DFT results

LDA (VWN) run on MoW2GeSi5 (Cm) (remark: doubtful: it includes the strain energy of another functional's geometry) finished: ΔH_mix relative to W3GeSi5 (Cm) and Mo3GeSi5 (Cm) = -0.986 meV per atom
LDA (VWN) run on Mo2WGeSi5 (No. 8) (remark: doubtful: it includes the strain energy of another functional's geometry) finished: ΔH_mix relative to W3GeSi5 (Cm) and Mo3GeSi5 (Cm) = -3.739 meV per atom